Within r²SCAN ΔSCF on HSE06 geometries, an added Sb atom (bonded to 3 Si at 2.57 to 2.63 Å; 0.3 Å into the Si from the interface) at a Si dangling bond (backed by three Si, a model of the Pb1 centre) with Sb in place of the Si (charge 0; 0.3 Å into the Si from the interface) in a stack of SiO2-covered Si(001) (remark: atoms' shifts narrowly missed their lab check; one small model of the interface) is found to have a difference of the Sb 3d binding energy from that of gaseous SbH3 (the solid's counted from the valence band maximum of Si, and the gas's from the vacuum level) of -7.87 eV.